DFT results

crystal  space group  theory  remark  E_a(NH3(g) dissociative adsorption, MLIP//MLIP) [eV]  activation energy for NH3* dissociation (ML potential energies and geometries) [eV]  NH3 dissociation TS energy from a machine-learning potential on structures it optimized [eV]
TbTe4Zr2(101) surface  C2/m  PET-MAD, on structures that it relaxed and DFT didn't  on (101), N next to Zr, H to Te and Zr  1.05  2.15  1.05